| Formula | Space group | Method | Volume [Å^3/atom] |
|---|---|---|---|
| Co10LaNd | Pmmm, no. 47 | DFT-PBE | 14 |